Simulation summary

HSE06 ΔSCF on r2SCAN geometries run on 4H-SiC [P63mc], B on C's site, 4H polytype, charge -1, on the C site with 4 Si at 1.89 Å, atom: Si with 3 C at 1.90 to 1.91 Å and 1 B at 1.91 Å, 1.9 Å from the defect (remark: such values missed their lab check; the frozen core may make Si's shifts 10 to 20% too large) finished: Si 2p BE shift referenced to the same crystallographic site in the pristine host = -1.19 eV, Si 2p XPS chemical shift vs. the mean of all silicon sites in the defect-free crystal = -1.17 eV
HSE06 ΔSCF run on HfO₂/SiO₂ on strained Si₀.₇₅Ge₀.₂₅(001) with the in-plane lattice constant of Si, Si atom (bonded to 1 H at 1.46 Å and 3 O at 1.61 to 1.62 Å; bonded to the added H; 2.9 Å into the amorphous SiO2 from the SiO2/HfO2 interface nearest the channel's upper face) at interstitial H (charge -1; 2.2 Å into the amorphous SiO2 from the Si0.75Ge0.25/SiO2 interface at the channel's upper face) in a stack (remark: atoms' shifts narrowly missed their lab check; one small model of the interface; the alloy is an ordered stand-in; includes a wider rearrangement of the stack; atoms move off their sites; the frozen core made Si's shifts 12% too large in test molecules) finished: ΔE_B(Si 2p) relative to the same atom in the defect-free system = -0.40 eV
HSE06 ΔSCF on r2SCAN geometries run on beta-trisilicon tetranitride, Au interstitial (Auᵢ), charge -1, atom: Si with 4 N at 1.73 to 1.74 Å, 4.0 Å from the defect (remark: such values missed their lab check; the frozen core may make Si's shifts 10 to 20% too large) finished: Si 2p binding energy shift with respect to the pristine bulk = -0.42 eV
r2SCAN ΔSCF on HSE06 geometries run on SiO₂ on (001) silicon (model 2), Si atom (bonded to 2 O at 1.60 to 1.62 Å, 1 H at 1.65 Å and 1 Si at 2.26 Å; bonded to the added H; 0.5 Å into the amorphous SiO2 from the interface) at interstitial H (charge +1; 0.2 Å into the Si from the interface) in a stack (remark: atoms' shifts narrowly missed their lab check; one small model of the interface; includes a wider rearrangement of the stack; atoms move off their sites; the frozen core made Si's shifts 12% too large in test molecules) finished: ΔE_B(Si 2p) relative to the same atom in the defect-free system = 1.03 eV
PBEsol ΔSCF on r2SCAN geometries run on Si (elemental silicon), Pt-vacancy complex (Pt_Si–V_Si), charge -2, atom: Si with 3 Si at 2.37 to 2.46 Å and 1 Pt at 2.56 Å, 2.0 Å from the defect (remark: such values missed their lab check; one k-point can split like atoms by about 0.3 eV; the frozen core may make Si's shifts 10 to 20% too large) finished: Si 2p binding energy shift with respect to the pristine bulk = -0.47 eV
LAK ΔSCF on r2SCAN geometries run on amorphous SiO2 between W(110) electrodes with 1.8 more O per nm², Si atom (bonded to 4 O at 1.60 to 1.62 Å; 4.6 Å into the amorphous SiO2 from the electrode's outer plane) in a stack (remark: atoms' shifts narrowly missed their lab check; one small model of the interface; the stack has a lower, rebuilt form; the shift's zero is unsure by a few tenths of an eV; the frozen core made Si's shifts 12% too large in test molecules) finished: Si 2p CLS vs. mean BE in a-SiO₂ at 3–5.5 Å from the metal = 0.08 eV
HSE06 ΔSCF run on GaN capped with SiO₂ on its polar surfaces, Si atom (bonded to 3 O at 1.62 to 1.65 Å; 1.4 Å from the defect's centre; 4.0 Å into the amorphous SiO2 from the interface at the Ga face (0001) of GaN) at an O vacancy (charge 0; 3.6 Å into the amorphous SiO2 from the interface at the Ga face (0001) of GaN) in a stack (remark: atoms' shifts narrowly missed their lab check; one small model of the interface; the frozen core made Si's shifts 12% too large in test molecules) finished: Si 2p binding energy shift relative to the average inside the defect-free amorphous SiO₂ = -0.90 eV
r2SCAN ΔSCF run on α-quartz silicon dioxide [P3₂21, no. 154], H–H complex (Hᵢ–Hᵢ), charge 0, atom: Si with 4 O at 1.61 to 1.62 Å, 2.5 Å from the defect (remark: such values missed their lab check; the frozen core may make Si's shifts 10 to 20% too large) finished: Si 2p binding energy shift with respect to the pristine bulk = 0.06 eV, initial-state Si 2p binding-energy shift with respect to the pristine crystal = 0.08 eV, final-state contribution to the Si 2p core-level shift relative to the perfect crystal = -0.02 eV
r2SCAN ΔSCF on HSE06 geometries run on SiO₂/4H-SiC structure with polar interfaces, Si atom (bonded to 4 O at 1.53 to 1.69 Å; 1.5 Å from the defect's centre; 3.7 Å into the amorphous SiO2 from the interface at the Si face (0001) of 4H-SiC) at an O dangling bond (backed by one Si) (charge -1; 3.4 Å into the amorphous SiO2 from the interface at the Si face (0001) of 4H-SiC) in a stack (remark: atoms' shifts narrowly missed their lab check; one small model of the interface; the frozen core made Si's shifts 12% too large in test molecules; includes this model's interface dipole) finished: Si 2p binding energy shift with respect to the average in the interior of defect-free 4H-SiC = -0.25 eV
HSE06 ΔSCF run on monoclinic HfO2(001) on amorphous SiO2, Si atom (bonded to 4 O at 1.60 to 1.65 Å; 3.5 Å from the defect's centre; 4.3 Å into the amorphous SiO2 from the interface) at interstitial H (charge +1; 6.7 Å into the amorphous SiO2 from the interface) in a stack (remark: atoms' shifts narrowly missed their lab check; one small model of the interface; the frozen core made Si's shifts 12% too large in test molecules) finished: Si 2p binding energy shift relative to the average inside the defect-free amorphous SiO₂ = 0.80 eV
r2SCAN ΔSCF on HSE06 geometries run on Si(001)/SiO₂/HfO₂ structure with aluminum incorporated in the gate dielectric, Si atom (bonded to 4 O at 1.60 to 1.63 Å; 2.4 Å into the amorphous SiO2 from the SiO2/HfO2 interface nearest the channel's upper face) in a stack (remark: atoms' shifts narrowly missed their lab check; one small model of the interface; the frozen core made Si's shifts 12% too large in test molecules; includes this model's interface dipole) finished: E_B − ⟨E_B⟩ for Si 2p (average taken inside the Si layer) = 3.61 eV
r2SCAN ΔSCF run on alpha-aluminium oxide, substitutional Si on the Al site (Si_Al), charge -1, atom: Si with 3 O at 1.72 Å, part of the defect (remark: such values missed their lab check; the frozen core may make Si's shifts 10 to 20% too large) finished: Si 2p XPS chemical shift vs. Si on the Al site (q = +1) = -3.47 eV, Si 2p initial-state CLS vs. Si_Al (q = +1) = -3.41 eV, core-hole screening contribution to the Si 2p binding-energy shift with respect to substitutional Si_Al with charge +1 = -0.06 eV